According to DFT (r2SCAN), CuFe₂Zn (space group Cmm2, No. 35) has a Fe 3d electron count per atom (filled states) of 6.8, a DOS-weighted average of E − EF over occupied Fe 3d states of -2.69 eV, a Cu 3d electron count per atom (filled states) of 9.8, a DOS-weighted average of E − EF over occupied Cu 3d states of -3.26 eV, a Zn 3d electron count per atom (filled states) of 10 and a DOS-weighted average of E − EF over occupied Zn 3d states of -7.83 eV.
According to DFT (r2SCAN), SrScIn2 (space group P4/mmm) has a Sc 3d electron count per atom (filled states) of 1.8, a DOS-weighted average of E − EF over occupied Sc 3d states of -1.64 eV, an In 5s electron count per atom (filled states) of 1.4, a DOS-weighted average of E − EF over occupied In 5s states of -5.58 eV, an In 5p electron count per atom (filled states) of 2.6 and a DOS-weighted average of E − EF over occupied In 5p states of -2.04 eV.
At the r²SCAN+rVV10 level, Fr2P2S6 (space group Immm) shows a P 3p electron count per atom (filled states) of 2.8, a S 3p electron count per atom (filled states) of 4.6 and a S 3p-band center vs. VBM (occupied states) of -2.05 eV.
According to DFT (r2SCAN), AuGe₂Zr (space group P4/nmm, No. 129) has a Ge 4p electron count per atom (filled states) of 2.8 and a DOS-weighted average of E − EF over occupied Ge 4p states of -3.22 eV.